Computed values

PBE0, of the electrons alone, at long wavelengths gives Ba3Sc4O9 (space group R-3m) a birefringence of 0.048 and a refractive index of 2.001. HSE06, of the electrons alone, at long wavelengths gives Ca2SiSe4 (space group Pnma, No. 62) a birefringence of 0.091 and a refractive index of 2.123. r²SCAN, of the electrons alone, at long wavelengths gives Ga27As25N2 (space group P1, No. 1) a birefringence of 0.018 and a refractive index of 3.485. When MgSiO3 (enstatite) is measured, the refractive index is 1.65 (approximate average index). When MgSiO3 (enstatite, Pbca) is measured, the size of the birefringence is 0.01 (at 589 nm). r²SCAN, of the electrons alone, at long wavelengths predicts that magnesium metasilicate (space group P-1, No. 2) has a birefringence of 0.034 and a refractive index of 1.664. r²SCANh, of the electrons alone, at long wavelengths predicts that BaTi3Nb4O17 (space group Cmcm, No. 63) has a birefringence of 0.042 and a refractive index of 2.251. HSE06, on the structure from r²SCAN+U, of the electrons alone, at long wavelengths gives Al2VO5 (space group Cmcm, No. 63) a birefringence of 0.117 and a refractive index of 1.980. r²SCAN, of the electrons alone, at long wavelengths gives CaPdF4 (space group I4/mcm) a birefringence of 0.077 and a refractive index of 1.667. HSE06, on the structure from r²SCAN+U, of the electrons alone, at long wavelengths predicts that Fe15O16 (space group P1, No. 1) has a birefringence of 0.251 and a refractive index of 2.369. r²SCANh, of the electrons alone, at long wavelengths predicts that stannite Cu2CdSiTe4 (space group I-42m) has a birefringence of 0.072 and a refractive index of 3.054. r²SCANh, of the electrons alone, at long wavelengths predicts that Sr2Ta2O7 (space group Cmcm) has a birefringence of 0.071 and a refractive index of 1.986. Experiment gives Fe2SiO4 (fayalite, Pnma) a size of the birefringence of 0.051 (at 589 nm) and a refractive index of 1.85 (approximate mean index). HSE06, on the structure from r²SCAN+U, of the electrons alone, at long wavelengths predicts that gamma-iron orthosilicate (space group Fd-3m, No. 227) has a birefringence of 0.025 and a refractive index of 1.966. Measurements on Al2Si2O7 (high-pressure phase) find a refractive index of 1.757 (at 589 nm, mean index, synthesised above about 100 kbar, possible OH content). HSE06, of the electrons alone, at long wavelengths gives Al2Si2O7 (space group C2/c, No. 15) a birefringence of 0.016 and a refractive index of 1.629. PBE0, of the electrons alone, at long wavelengths predicts that Dy2Pt2O7 pyrochlore has a birefringence of 0.000 and a refractive index of 2.374. HSE06, of the electrons alone, at long wavelengths gives cubic pyrochlore cadmium pyroniobate a birefringence of 0.000 and a refractive index of 2.287. r²SCAN0, of the electrons alone, at long wavelengths predicts that Sr3Nd4O9 (space group Cc, No. 9) has a birefringence of 0.029 and a refractive index of 1.950. r²SCAN, of the electrons alone, at long wavelengths predicts that Ca3Ta2O8 (space group I41/a, No. 88) has a birefringence of 0.006 and a refractive index of 1.969.